formula	space group	case	experiment	method	result
Hg<sub>4</sub>BiSb<sub>7</sub>	P3m1, #156	-	-	DFT-PBEsol	DOS within ~0.4 eV of E<sub>F</sub> 0.357 states/eV per atom; Γ-point frequency of the computational cell's topmost phonon branch 143.4 cm^-1; mixing energy relative to HgSb<sub>2</sub> and HgBi<sub>2</sub> in the P-3m1 structure 1.454 meV atom⁻¹
ordered Na<sub>0.5</sub>Li<sub>0.5</sub>BeSb	P-3m1, #164	-	-	DFT-PBEsol	lowest optical-branch frequency at the BZ center (negative for an imaginary mode) 53.69 cm^-1
Ba<sub>4</sub>Zr<sub>3</sub>PbO<sub>12</sub>	Im-3m, #229	-	-	r2SCANh	volume per atom 14.9 Å³/atom
zinc-blende MgTe	-	+2.25% [001]/[110] shear strain	-	DFT-r2SCAN	energy difference ΔE with respect to the unstrained lattice 1.028 meV atom⁻¹; shear stress component 0.432 GPa
Ag<sub>2</sub>HgGeS<sub>3</sub>Te	Cm, #8	-	-	DFT-r2SCAN	lattice parameter along the a axis 8.342 Å; b 8.043 Å; lattice parameter c 7.194 Å; crystal density 5.924 g/cc; nearest-neighbor distance averaged over all atoms 2.404 Å; conventional unit-cell parameter β 124.1 degrees
ferroelectric LiNbO<sub>3</sub>	-	uniaxial strain ∥ [0001]: -1.2%	unstrained LiNbO3 (R3c): smallest direct gap = 3.9 eV (single crystal, 298 K, direct transition)	r2SCAN+D3(BJ)-ATM+SOC	calculated minimum direct energy gap 4.064 eV
LiPtH	P4/mmm, #123	-	-	DFT-r2SCAN	crystal density 11.07 g/cc; nearest-neighbor distance averaged over all atoms 1.967 Å; lattice parameter along the a axis 2.775 Å; lattice parameter c 3.956 Å; average distance from the Pt site to its 4 nearest neighbors 1.962 Å
InGaAlBSb4	Pm	-	-	PET-OMat-S (machine-learned potential)	ΔE<sub>f</sub> 0.14 eV/atom